Simulation summary

1. rhombohedral Ni2TiBaSb2 (R3m, no. 160), uniaxial strain ε = -2% along [0001]: DFT-PBEsol density of states within about 0.2 eV of the Fermi level 0.362 states/eV per atom, energy relative to the unstrained cell 2.462 meV/atom
2. monoclinic VTi3Si4 (Pm, no. 6): DFT-PBEsol density of states within about 0.2 eV of the Fermi level 0.539 states/eV per atom
3. orthorhombic NbTa2C3 (Immm, no. 71), sheared by +3.6% between the [100] and [010] axes: DFT-PBE density of states within about 0.2 eV of the Fermi level 0.322 states/eV per atom, energy relative to the unstrained cell 7.684 meV/atom, shear stress 6.182 GPa
4. trigonal TiHfTe4 (P-3m1, no. 164), uniaxial strain ε = -1.5% along [11-20]: r2SCAN+SOC density of states within about 0.2 eV of the Fermi level 0.354 states/eV per atom
5. trigonal NbTiZrN3 (P3m1, no. 156): DFT-PBEsol density of states within about 0.2 eV of the Fermi level 0.397 states/eV per atom
6. hexagonal Ni4GeSi (P-6m2, no. 187): DFT-r2SCAN density of states within about 0.2 eV of the Fermi level 0.578 states/eV per atom
7. In2NP (P3m1): DFT-PBE density of states within about 0.2 eV of the Fermi level 0.122 states/eV per atom
8. trigonal Ge5Si2C (P3m1, no. 156), biaxially strained by +1% in the (0001) plane: DFT-PBE density of states within about 0.2 eV of the Fermi level 0.070 states/eV per atom